First-principles data

Q: What does PBEsol on rescaled r²SCAN geometries give for the Mn_Ir + N_i defect complex in iridium (Ir) [Fm3̄m] (supercell with 108 lattice sites) (remark: not checked against measurements; the functionals find different magnetic states; only an order of magnitude, with no vibrational entropy)?
A: The log10 of the equilibrium pairing constant (the pairs' concentration over the product of the lone atoms', all per host atom, in dilute solution at 100 °C) is 10.9 and the log10 of the equilibrium pairing constant (the pairs' concentration over the product of the lone atoms', all per host atom, in dilute solution at 400 °C) is 6.3.

Task: estimate the PBEsol on rescaled r²SCAN geometries result for the Mn_Rh + O_i defect complex in metallic rhodium (Rh) [Fm3̄m] (supercell with 108 lattice sites) (remark: not checked against measurements; only an order of magnitude, with no vibrational entropy).
Answer: log10 of the equilibrium pairing constant (the pairs' concentration over the product of the lone atoms', all per host atom, in dilute solution at 100 °C) 11.5 and log10 of the equilibrium pairing constant (the pairs' concentration over the product of the lone atoms', all per host atom, in dilute solution at 400 °C) 6.7

Task: estimate the r²SCAN result for a pair of boron and oxygen interstitials in molybdenum (Mo) [Im3̄m] (supercell with 108 lattice sites) (remark: not checked against measurements; the interaction reaches far, so further shells and periodic images may matter; only an order of magnitude, with no vibrational entropy).
Answer: log10 of the equilibrium pairing constant (the pairs' concentration over the product of the lone atoms', all per host atom, in dilute solution at 100 °C) 7.4 and log10 of the equilibrium pairing constant (the pairs' concentration over the product of the lone atoms', all per host atom, in dilute solution at 400 °C) 4.4

Q: What does r²SCAN give for the Co_Cu + N_i defect complex in copper (Cu) [Fm3̄m] (supercell with 108 lattice sites) (remark: not checked against measurements; the functionals find different magnetic states; a lower filling of the d orbitals may be missing; only an order of magnitude, with no vibrational entropy)?
A: The log10 of the equilibrium pairing constant (the pairs' concentration over the product of the lone atoms', all per host atom, in dilute solution at 100 °C) is 6.2 and the log10 of the equilibrium pairing constant (the pairs' concentration over the product of the lone atoms', all per host atom, in dilute solution at 400 °C) is 3.8.

Q: What does r²SCAN give for the Mo_Ru + H_i defect complex in ruthenium metal (Ru) [P6₃/mmc] (supercell with 96 lattice sites) (remark: not checked against measurements; only an order of magnitude, with no vibrational entropy)?
A: The log10 of the equilibrium pairing constant (the pairs' concentration over the product of the lone atoms', all per host atom, in dilute solution at 100 °C) is 1.7 and the log10 of the equilibrium pairing constant (the pairs' concentration over the product of the lone atoms', all per host atom, in dilute solution at 400 °C) is 1.6.

Q: What does r²SCAN give for the Ti-C pair (Ti on Co's site and interstitial C) in Co [Fm-3m] (108-site supercell) (remark: not checked against measurements; r2SCAN overstates cobalt's moment; only an order of magnitude, with no vibrational entropy)?
A: The log10 of the equilibrium pairing constant (the pairs' concentration over the product of the lone atoms', all per host atom, in dilute solution at 100 °C) is 4.9 and the log10 of the equilibrium pairing constant (the pairs' concentration over the product of the lone atoms', all per host atom, in dilute solution at 400 °C) is 3.1.